First-principles data

Q: What does HSE06+D3 give for CuMgAuGeTe4 (I-4)?
A: The theoretical least direct gap is 0.90 eV, the density is 6.38 g/cm³ and the energy above competing phases is 67 meV/atom.

Q: What does r2SCAN+U give for MoSiO4 (Cc)?
A: The theoretical least direct gap is 2.46 eV.

Task: estimate the HSE06 result for KReN2 (P6_3/mmc).
Answer: theoretical least direct gap 2.31 eV

Q: What does HSE06 give for HoTa3O6 (P6_322) (remark: 4f levels left out)?
A: The theoretical least direct gap is 2.45 eV.